Computed values

Mn4 Rh1 Ti5 (P4/mmm) by r2SCAN => nearest neighbours (Ti–Mn) 2.55 Å, nearest neighbours (Ti–Rh) 2.68 Å
Br8 K1 Pb2 Y1 (P2/m) by r2SCAN+rVV10 => nearest neighbours (Y–Br) 2.79 Å, nearest neighbours (Pb–Br) 2.94 Å, nearest neighbours (K–Br) 3.16 Å